Calculated properties

Calculations on AuCu2 in I4/mmm (+0.5% uniaxial strain along [110]) with WC yield a density of states within about 0.2 eV of the Fermi level of 0.301 states/eV per atom and a mean Fermi velocity of 10.27 10⁵ m/s.
Calculations on Ni3Fe in C2/m (-0.5% biaxial strain in the (001) plane) with revPBE yield a density of states within about 0.2 eV of the Fermi level of 1.229 states/eV per atom, a mean Fermi velocity of 2.528 10⁵ m/s, a spin polarisation near the Fermi level of -74.00 %, a largest spin moment on one atom of 2.847 μB, an energy relative to the unstrained cell of 0.433 meV/atom and a mean in-plane stress, positive in tension of -1.279 GPa. In experiments on unstrained Fe0.25Ni0.75 (Pm-3m), the ordered moment is 3.1 μB (single crystal, for Fe, 300 K, atomically ordered, neutron scattering).
Calculations on hexagonal indium(III) phosphide in P6$_3$/mmc with RPBE yield a density of states within about 0.2 eV of the Fermi level of 0.373 states/eV per atom, a mean Fermi velocity of 6.249 10⁵ m/s and an energy relative to the zinc blende structure of 346.6 meV/atom.
Calculations on Hf3ZrN2 in Amm2 with TPSS yield a density of states within about 0.2 eV of the Fermi level of 0.428 states/eV per atom.